Simulation summary

Task: estimate the HSE03 result for monoclinic ordered Ga$_{0.5}$Al$_{0.5}$As$_{0.5}$Sb$_{0.5}$ [#8].
Answer: calculated band gap 0.0 eV

Task: estimate the DFT-PBEsol result for a (100) slab of monoclinic TlInSe [#12] (21.6 Å thick film).
Answer: calculated band gap 0.0 eV

In the lab, bulk CdS (P63mc) shows a band gap of 2.45 eV (298 K).
Task: estimate the DFT-HSE06 result for a (11$\bar{2}$0) slab of rhombohedral CdS (cadmium sulfide) [#160] (4.1 Å thick film).
Answer: calculated band gap 3.3 eV

Q: What does DFT-HSE06 give for a (010) slab of monoclinic ordered GaP$_{0.75}$Sb$_{0.25}$ [#8] (5.9 Å thick film)?
A: The calculated band gap is 0.9 eV.

Task: estimate the DFT-PBEsol result for a (100) slab of tetragonal LaFeIrSi$_2$ [#119] (10.2 Å thick film).
Answer: calculated band gap 0.0 eV

Task: estimate the sX-LDA result for KGeVCl6 [P312].
Answer: calculated band gap 2.1 eV

Q: What does DFT-HSE06 give for a (0001) slab of rhombohedral Co$_2$Se$_3$ (cobalt(III) selenide) [#167] (10.3 Å thick film) (remark: doubtful)?
A: The calculated band gap is 0.4 eV.

Task: estimate the SG4 result for a (010) slab of orthorhombic In$_2$BiTe [#63] (8.9 Å thick film).
Answer: calculated band gap 0.0 eV